Calculated properties

crystal & space group & system & functional & remark & result \\
\hline
magnesium molybdenum sulfide MgMo$_3$S$_4$ & P$\bar{1}$ & - & DFT-HSE06 & - & calculated widest band gap in the vicinity of the Fermi level 1.886 eV; calculated gap between the highest occupied and lowest unoccupied levels 1.886 eV \\
potassium nickel palladium telluride K$_4$NiPdTe$_4$ & C2/m & - & PET-OMat-S (machine-learned potential) & - & average volume per atom 32.7 Å³ per atom \\
cesium copper gold bromide Cs$_2$CuAuBr$_6$ & I4/mmm & (100) face, t$_{film}$ = 15.1 Å & DFT-HSE06 & - & conduction band minimum below the vacuum level 4.91 eV \\
SbTeSe & C2/m & C replacing Sb (C$_{Sb}$), 1 out of 12 & DFT (LDA) & - & calculated gap between the highest occupied and lowest unoccupied levels 0.000 eV \\
zirconium vanadium carbide ZrV$_3$C$_4$ & R$\bar{3}$m & N replacing C (N$_{C}$) (next to 6 V), 1 out of 16 & DFT-r2SCAN & - & unit-cell edge length a 3.040 angstrom; c 29.59 angstrom; ⟨d⟩ from the doped site to its 6 NNs 2.158 angstrom; ΔV/V (per-atom volumes) -0.097 % \\
2H-WS2 & P63/mmc & Li substituting for W, 1 in 8 & mTASK & doubtful: the moment doesn't fit the electron count, so bands are partly filled on this k-mesh & total spin magnetic moment of the cell 1.431 μB; largest local spin magnetic moment μ$_{spin}$ 0.278 μB \\
InGa$_5$As$_4$Sb$_2$ & P3m1 & Zn replacing Ga (Zn$_{Ga}$) (site 5 of 5), 1 out of 15 & DFT-HSE06 & - & calculated gap between the highest occupied and lowest unoccupied levels 0.000 eV \\
intermetallic Zr$_2$RuZn$_3$ & R$\bar{3}$m & neutral Zn vacancy (V$_{Zn}$), supercell size: 24 atoms & r²SCAN+SOC & - & density of states within about 0.4 eV of the Fermi energy 0.843 states/eV per atom \\
intermetallic SrMgAu$_2$Ga$_2$ & P$\bar{3}$m1 & In replacing Mg (In$_{Mg}$), 1 out of 9 & DFT-r2SCAN & - & unit-cell edge length a 4.465 angstrom; c 7.458 angstrom; ⟨d⟩ from the doped site to its 12 NNs 2.993 angstrom; ΔV/V (per-atom volumes) 0.164 % \\
AgCd2InSe4 & I-42m & Au substituting for Ag, 1 in 4 & r²SCAN+rVV10+SOC & - & substitutional energy 0.73 eV \\
SrTeF$_6$ & C2/m & (010) face, t$_{film}$ = 9.5 Å & r²SCAN+D3(BJ)+SOC & - & conduction band minimum below the vacuum level 3.02 eV \\
intermetallic IrNi$_5$ & Cm & (010) face, t$_{film}$ = 5.1 Å & DFT-PBEsol & - & net magnetization 0.77 μ_B/atom \\
Sn$_2$SSe & Pmc2$_1$ & 2D form, number of layers: 2 & rev-vdW-DF2 & - & energy of cleavage 0.49 J/m² \\
RuRhPtAl3 & Amm2 & - & mBEEF & doubtful: it includes the strain energy of another functional's geometry & heat of formation -1.18 eV atom⁻¹ \\
intermetallic Y$_2$Au$_2$Bi & P4/mbm & (100) face, t$_{film}$ = 3.9 Å & optB88-vdW & - & density of states within about 0.2 eV of the Fermi energy 0.608 states/eV per atom \\
BaPtGaSn2 & I4mm & - & rSCAN & - & density of states within about 0.4 eV of the Fermi energy 0.354 states/eV per atom \\